Computed values

PBEsol on HSE06 geometries predicts that a pair made of a gallium substitutional and a boron substitutional in c-Si (charge -1, spin 1/2, about C3v symmetry, nucleus: Si with 4 Si at 2.36 to 2.37 Å, 5.77 Å from the atom with the most spin, mean of 3 alike) (remark: probably depends on the cell's size) has a N↑ − N↓ in the atom's Voronoi cell of 0.009 electrons. HSE06 hybrid DFT predicts that a silicon vacancy in HfSiO<sub>4</sub> (space group I4<sub>1</sub>/amd, No. 141) (charge -2, spin 1, about C2 symmetry, nucleus: Si with 4 O at 1.62 to 1.63 Å, 3.4 Å from the atom with the most spin, mean of 2 alike) (remark: this charge is never the stable one) has a N↑ − N↓ in the atom's Voronoi cell of 0.000 electrons. PBEsol on HSE06 geometries gives a pair made of hydrogen in an interstitial position and lanthanum substituting for hafnium in baddeleyite-type HfO<sub>2</sub> (charge +1, spin 1/2, about C1 symmetry, nucleus: Hf with 7 O at 2.02 to 2.28 Å, 3.91 Å from the atom with the most spin) a N↑ − N↓ in the atom's Voronoi cell of 0.006 electrons. PBEsol on HSE06 geometries predicts that iron substituting for silicon in alpha-quartz SiO<sub>2</sub> (space group P3<sub>2</sub>21, No. 154) (charge -1, spin 5/2, about C2 symmetry, nucleus: Si with 4 O at 1.58 to 1.63 Å, 3.14 Å from the atom with the most spin, mean of 2 alike) has a N↑ − N↓ in the atom's Voronoi cell of 0.019 electrons. r2SCAN on HSE06 geometries predicts that zinc substituting for silicon in 4H-SiC (4H polytype, charge +1, spin 3/2, on the hexagonal site of Si, about C3v symmetry, nucleus: Si with 4 C at 1.87 to 1.89 Å, 1.87 Å from the atom with the most spin, mean of 6 alike) has a N↑ − N↓ in the atom's Voronoi cell of 0.006 electrons. DD-PBE0 on HSE06 geometries gives Ga on Sn's site in rutile SnO2 (space group P42/mnm) (charge 0, spin 1/2, about C2v symmetry, nucleus: Sn with 6 O at 2.05 to 2.09 Å, 3.72 Å from the atom with the most spin, mean of 2 alike) a N↑ − N↓ in the atom's Voronoi cell of 0.000 electrons. HSE06 hybrid DFT predicts that germanium substituting for silicon in β-Si<sub>3</sub>N<sub>4</sub> (space group P6<sub>3</sub>/m, No. 176) (charge -1, spin 1/2, about Cs symmetry, nucleus: Si with 4 N at 1.71 to 1.74 Å, 5.88 Å from the atom with the most spin, mean of 2 alike) (remark: this charge is never the stable one) has a N↑ − N↓ in the atom's Voronoi cell of 0.005 electrons, an atomic s spin population ρ<sub>s</sub> (PAW sphere) of 0.002 electrons, an integrated p spin density inside the atomic PAW sphere of 0.002 electrons and a d contribution to the site's PAW-sphere spin magnetisation of 0.001 electrons. PBEsol on HSE06 geometries predicts that a pair made of an oxygen vacancy and carbon substituting for nitrogen in sinoite (Si<sub>2</sub>N<sub>2</sub>O) (charge 0, spin 1/2, about C1 symmetry, nucleus: Si with 2 N at 1.76 to 1.77 Å and 1 C at 1.84 Å, 1.84 Å from the atom with the most spin) has a N↑ − N↓ in the atom's Voronoi cell of 0.019 electrons.